diffusion Monte Carlo on cohesion (with LDA's fixed nodes) run on tetragonal Al₂CO (aluminum monoxycarbide) (space group No. 122) finished: cohesive energy by diffusion Monte Carlo = 5.77 eV per atom
r2SCAN meta-GGA run on tetragonal Al₂WO₆ (space group No. 136) finished: formation energy = -2.85 eV per atom
r2SCAN meta-GGA run on orthorhombic Mn₂Co₃Ga₃ (space group No. 69) finished: net magnetic moment = 1.47 μB per atom
r2SCAN meta-GGA run on Lu3Be2Si3 (space group Cmcm) finished: density = 7.76 g/cm³, energy above competing phases = 136 meV/atom, cohesive energy = 4.90 eV/atom, states at Fermi level = 0.33 per eV per atom
an optimally tuned hybrid (PBE-based) run on orthorhombic LiTaO₃ (lithium tantalate) (space group No. 62) finished: tuned share of exact exchange at short range = 25.3 %, spread of the Wannier function that it's tuned on = 1.05 Å²
r2SCAN+rVV10 run on tetragonal CdTe (cadmium telluride) (space group No. 136), (110) facet (remark: perhaps lowered by a distortion) finished: surface energy = 0.29 J/m²
derived from the RPA on the volume (on r2SCAN's orbitals) run on orthorhombic ScSi (scandium monosilicide) (space group No. 71) finished: density by the RPA = 3.24 g/cm³ [expt.: ScSi (Cmcm): density = 3.363 g/cm³ (X-ray)]
r2SCAN meta-GGA run on orthorhombic Ti₄CoIr (space group No. 31) finished: density = 7.83 g/cm³, energy above competing phases = 86 meV/atom, cohesive energy = 5.56 eV/atom, states at Fermi level = 0.72 per eV per atom